Computed values

ωB97X-D3(BJ) predicts that the product complex for the gas-phase ligand-exchange reaction MoF5 + Zn(C2H5)2 → Mo(C2H5)F4 + Zn(C2H5)F (spin-1/2 state) has a Zn-F distance (bond that the reaction forms) of 2.05 Å and a Zn-F Mayer bond order (bond that the reaction forms) of 0.26.
ωB97X-D3(BJ) predicts that the product complex for the gas-phase ligand-exchange reaction GaF3 + Zn(C2H5)2 → Ga(C2H5)F2 + Zn(C2H5)F (multiplicity: singlet) has a Zn-F distance (bond that the reaction forms) of 1.98 Å and a Zn-F Mayer bond order (bond that the reaction forms) of 0.38.